tetragonal perovskite lead(II) titanate was studied in DFT-HSE06, where its optical transition energy (median) equals 8.011 eV.
SnSiO4 in No. 65 was studied in DFT-HSE06, where its optical transition energy (median) equals 13.35 eV.
Within SCAN, ZrSnSi2O8 in No. 82 (1/1 superlattice) is found to have an optical transition energy (median) of 10.26 eV.
Within SCAN, ScInN2 in Cmmm (1 + 1 superlattice) is found to have an optical transition energy (median) of 6.014 eV.
dilanthanum trisulfide in No. 11 was studied in QSGW, where its optical transition energy (median) equals 6.729 eV.
NaNbO3 in P4mm was studied in DD-RSH-CAM, where its optical transition energy (median) equals 8.620 eV.
Within DFT-HSE06, BaCdBiH in No. 129 is found to have an optical transition energy (median) of 3.270 eV.
Within DFT-HSE06, MgZnC in No. 129 (3/3 superlattice) is found to have an optical transition energy (median) of 5.415 eV.